ordered SnSe0.5Te0.5, two-dimensional (2D) nanosheet, in-plane εxx = εyy = +3%; HSE06@PBE; electron affinity 3.47 eV
ordered Hf0.5Zr0.5S2, two-dimensional (2D) nanosheet, εyy = +3%, other strain components zero, y in-plane and ⊥ shortest lattice vector; optB88-vdW; electron affinity 5.50 eV
MoSe2, two-dimensional (2D) nanosheet, in-plane εxx = εyy = +3%; DFT (PBE); electron affinity 4.30 eV
As2S2Se, two-dimensional (2D) nanosheet; RPBE; electron affinity 3.62 eV